Computed values

Calculations on ordered Ga2CS0.5Se0.5 (space group I-4, tetragonal) with PET-OMAD-S (machine-learned potential) yield a bulk modulus of 101 GPa.